DFT results

## tetragonal RbSbV2O6 (I-42m, tetragonal), at 3 GPa
WC results
calculated bandgap: 0.00 eV